Calculated properties

Calculations on gaseous Mo(iPr)Cl5 (name: pentachloro(isopropyl)molybdenum) with binary-encounter-Bethe (BEB) theory on G0W0 levels//ωB97X-D3(BJ) (remark: not checked against measurements) yield a total electron-impact ionization cross section at 70 eV of 31.9 Å², a total electron-impact ionization cross section at 100 eV of 30.5 Å², a total electron-impact ionization cross section at 200 eV of 23.6 Å², a total electron-impact ionization cross section at 500 eV of 13.6 Å² and a total electron-impact ionization cross section at 1000 eV of 8.14 Å². Calculations on BCl3 adsorbed on AlN(0001), with three F for every four top Al atoms (coverage 1.00 per nm², intact) with rev-vdW-DF2//r²SCAN+rVV10 (remark: not checked against measurements; the slab has an unscreened polarization field; a bond of the surface opens) yield an adsorption energy (negative if bound) of -1.72 eV. With HISS, we obtain for a copper dopant on a lanthanum site in hexagonal lanthanum oxide (net spin 1 μB at charge +1 and 0 μB at charge 0) (remark: it has rearranged away from the named sites; the same atoms are lower as another defect; such values missed their lab check) an emission width at 0 K (electron capture at charge +1) of 0.48 eV. With r²SCAN+rVV10, we obtain for polar orthorhombic (Pca21) ZrO$_{2}$ with Ga on 6.25% of the cation sites and compensating vacancies on 1.56% of the O sites ((001) film at -2% biaxial strain, one quasi-random Zr30Ga2O63 cell, uniform polarization reversal with oxygen crossing the cation planes, through Pbcm) a volume per cation site (at the transition state) of 32.46 Å³ and a computed band gap (at the transition state) of 3.81 eV. Calculations on molecular O$_{2}$ trapped interstitially in an amorphous In/Ga/Zn oxide, In:Ga:Zn = 1:1:2 (at a site beside a void where it rests at charge 0 as a triplet O2 molecule, with O bonded to no metal, and O bonded to no metal, Fermi level at the conduction band minimum, against O2 gas) with HISS (remark: a learned potential made the glass; not checked against measurements, and a related check on crystals missed; without dispersion; one site in one model; includes a lasting rearrangement of the glass) yield a formation energy (charge -1) of 0.20 eV and a formation energy (charge -2) of -0.81 eV. Calculations on a boron dopant on a gallium site paired with a cadmium dopant on a gallium site in gallium nitride (charge -1, atom: Cd with 4 N at 2.19 to 2.21 Å, part of the defect) with HSE06 ΔSCF on r²SCAN geometries (remark: such values missed their lab check, which had only other elements) yield a core-level Cd 3d binding-energy shift (relative to Cd on Ga's site at charge -1) of 0.09 eV. With r²SCAN, we obtain for an O atom (bonded to 4 In; 2.63 Å from the defect) at an O vacancy holding two H (charge 0; as two H on metals; the missing O was bonded to 3 In and 1 Zn; nearest metals Zn at 1.9 Å, In at 2.1 Å, In at 2.2 Å, In at 2.8 Å and In at 3.0 Å) in amorphous indium-zinc oxide (1:1 In:Zn) (remark: not checked against measurements; a learned potential made the glass; with the core hole its sign may differ) an initial-state O 1s binding-energy shift (relative to its element's mean in the defect-free film) of 0.10 eV and an initial-state O 1s binding-energy shift (relative to the same atom without the defect) of -0.15 eV. Calculations on a freestanding 1.1 nm thick membrane with (11$\bar{2}$0) surface orientation, made of hexagonal cobalt (P6$_{3}$/mmc) (9 atomic layers, 300 K, current along [1-100]) with r²SCAN on rescaled PBEsol geometries (remark: not checked against measurements; a lower magnetic state may have been missed) yield a ballistic conductance per width of 13.0 G₀/nm, a ballistic conductance per cross-sectional area of 0.905 ×10¹⁵ S/m², a ratio to the bulk's ballistic conductance per area of 0.879, a ratio to the bulk's conductivity (at the same constant relaxation time) of 0.822 and a share of the ballistic conductance in the majority spin channel of 53 %.